Simulation summary

With r²SCAN+rVV10, we obtain for NaK2Sb (No. 194) a volume of 36.8 Å³/atom.